Computed values

When the (103) facet of YZr₂N₂ in Immm is calculated with DFT-r2SCAN, the E_surf is 1.4 J/m2.